formula & space group & case & theory & remark & E_f [eV] \\
\hline
MoVS2Se2 & P3m1 & neutral Se vacancy (next to 3 Mo), 24-atom cell, from the pure elements & DFT (PBE) & doubtful: it includes the strain energy of another functional's geometry & 2.23 \\
NaZnAs (sodium zinc arsenide) & #129 & neutral Zn vacancy defect (v(Zn)), 24-atom cell, from the pure elements & DFT (PBEsol) & doubtful & 1.15 \\
LiAgO (lithium silver oxide) & #111 & neutral O vacancy defect (v(O)) (next to 2 Ag and 2 Li), 24-atom cell, from the pure elements & DFT (PBEsol) & doubtful: it includes the strain energy of another functional's geometry & 2.79 \\
Sb4SSe3I4 & #6 & neutral Sb vacancy defect (v(Sb)) (site 2 of 4), 24-atom cell, from the pure elements & PBE+D3(BJ) & - & 2.62 \\
TiTa2Ge2Si4 & #5 & neutral Ta vacancy defect (v(Ta)), 27-atom cell, from the pure elements & DFT (PBE) & - & 3.30 \\
ordered Al0.75In0.25N & #221 & neutral In vacancy defect (v(In)), 32-atom cell, from the pure elements & PBE+D3(BJ) & doubtful: it includes the strain energy of another functional's geometry & 1.88 \\
beryllium dibromide & #72 & neutral interstitial Xe atom (Xe(i)), 30-atom cell, Be-rich & rev-vdW-DF2 & - & 2.19 \\
InGaPSb & #160 & neutral interstitial H atom (H(i)), 28-atom cell, from the pure elements & revPBE & doubtful: it includes the strain energy of another functional's geometry & 0.81 \\
In4GaAs5 & Cm & neutral Ga-on-In antisite (site 3 of 4), 30-atom cell, from the pure elements & MACE-MPA-0+D3(BJ) (machine-learned potential) & - & -0.19 \\
MoRe3S4Te4 & #160 & neutral S vacancy defect (v(S)) (next to 3 Re), 24-atom cell, from the pure elements & DFT (r2SCAN) & doubtful: it includes the strain energy of another functional's geometry & 3.99 \\
In4GaP5 & Cm & neutral In vacancy (site 4 of 4), 30-atom cell, from the pure elements & RPBE & doubtful: it includes the strain energy of another functional's geometry & 3.86 \\
WMoSe2Te2 & #187 & neutral Te-on-W antisite (Te(W)), 24-atom cell, from the pure elements & rev-vdW-DF2 & - & 4.29 \\
Li2PtOsO6 & R-3 & neutral Pt vacancy, 40-atom cell, from the pure elements & MS2 & doubtful: it includes the strain energy of another functional's geometry & 1.30 \\
KInBr2 & P-3m1 & neutral Br interstitial, 36-atom cell, from the pure elements & DFT (PBEsol) & doubtful: it includes the strain energy of another functional's geometry & -0.10 \\
InBP2 & #160 & neutral P-on-B antisite (P(B)), 28-atom cell, from the pure elements & r2SCAN+D3(BJ) & doubtful: it includes the strain energy of another functional's geometry & 0.55 \\
GeSiN2O & Cm & neutral N vacancy (next to 1 Ge and 2 Si), 30-atom cell, from the pure elements & DFT (PBE) & doubtful: it includes the strain energy of another functional's geometry & 4.08 \\